β-Si3N4, phosphorus atom occupying a silicon lattice site (PSi), charge -2, spin 1/2, about C1 symmetry, nucleus: N with 3 Si at 1.72 to 1.75 Å, 3.04 Å from the atom with the most spin / HSE06 (remark: this charge is never the stable one) / p-projected spin magnetization within the atom's PAW sphere: 0.019 electrons
monoclinic HfO2 in P21/c, Cr on Hf's site, charge +2, spin 1, about C1 symmetry, nucleus: O with 3 Hf at 2.05 to 2.14 Å, 5.23 Å from the atom with the most spin / HSE06 (remark: a lower, rearranged state exists) / p-projected spin magnetization within the atom's PAW sphere: 0.079 electrons
alpha-Al2O3 in R-3c, Si on Al's site next to interstitial H, charge +1, spin 1/2, about C1 symmetry, nucleus: O with 4 Al at 1.85 to 2.00 Å and 1 H at 2.03 Å, 2.03 Å from the atom with the most spin / HSE06 (remark: this charge is never the stable one) / p-projected spin magnetization within the atom's PAW sphere: 0.045 electrons
α-quartz SiO2 in P3221, Mg on Si's site next to N on O's site, charge +1, spin 1, about C1 symmetry, nucleus: O with 1 N at 1.25 Å and 1 Si at 1.83 Å, 1.25 Å from the atom with the most spin / HSE06 / p-projected spin magnetization within the atom's PAW sphere: 0.368 electrons